trigonal ordered PtS₀.₅Se₁.₅ (space group P3m1), Te dopant on a Se site (Te(Se)) (site 1 of 3), 1 in 12
functional: PBE+D3(BJ)
ΔE_sub: 0.21 eV

trigonal ordered Sn₀.₅Ge₀.₅ (space group P3̄m1), P dopant on a Ge site (P(Ge)), 1 in 18
functional: PBEsol
ΔE_sub: 0.50 eV

tetragonal ordered Ta₀.₅Nb₀.₅Al₃ (space group P4/mmm), Ti dopant on a Nb site (Ti(Nb)), 1 in 4
functional: PBEsol
ΔE_sub: 0.06 eV

trigonal TaVC (space group P3̄m1), Mo dopant on a vanadium site (Mo(V)), 1 in 8
functional: PBE
remark: doubtful: it includes the strain energy of another functional's geometry
ΔE_sub: 0.22 eV

orthorhombic lanthanum aluminum oxide (space group Imma), Sn dopant on an Al site (Sn(Al)), 1 in 8
functional: PET-OMat-S (machine-learned potential)
ΔE_sub: 5.49 eV

TaNbMo2Al12 (space group Pmmm), W substituting for Mo, 1 in 4
functional: LAK
remark: doubtful: it includes the strain energy of another functional's geometry
ΔE_sub: 0.56 eV

tetragonal Sc₂Au₂SnGe (space group P4̄m2), Mn dopant on a Sc site (Mn(Sc)) (site 2 of 2), 1 in 8
functional: r2SCAN
ΔE_sub: 2.19 eV

hexagonal ordered W₀.₇₅Mo₀.₂₅S₂ (space group P6̄m2), Sc dopant on a Mo site (Sc(Mo)), 1 in 4
functional: SevenNet-l3i5+D3(BJ) (machine-learned potential)
ΔE_sub: -0.43 eV